DFT (PBEsol) gives Rb2KHg3Bi2 intermetallic [R-3m] a formation energy per atom of -0.15 eV atom⁻¹.

DFT-LDA gives PtGeS [Pca21] a reciprocal of the direction-averaged inverse hole effective mass of 0.376 m_e.

PET-OMat-S (machine-learned potential) predicts that FeZn5 intermetallic [Cmmm] has a formation energy per atom of 0.00 eV atom⁻¹.

ωB97X predicts that Ca2NiPdO6 (calcium nickel palladium oxide) [R3] has a calculated VBM–CBM gap of 7.80 eV.